Computed values

barium oxide (BaO) [F-43m, No. 216] was studied in DFT-PBEsol, where its energy difference ΔE with respect to the P63mc phase equals -12.35 meV/atom.

B1 silicon carbide was studied in RPA@r2SCAN, where its energy difference ΔE with respect to the P63mc phase equals 818.1 meV/atom.